Calculated properties

formula & symmetry & system & theory & remark & ΔE_sub [eV] \\
\hline
B2 CuPd & - & Mg_{Cu}, 1 out of 16 & DFT (LDA) & doubtful: it includes the strain energy of another functional's geometry & -1.71 \\
Co2PuSi2 & Fmmm, #69 & Pd_{Co}, 1 out of 12 & DFT-PBEsol & - & -0.02 \\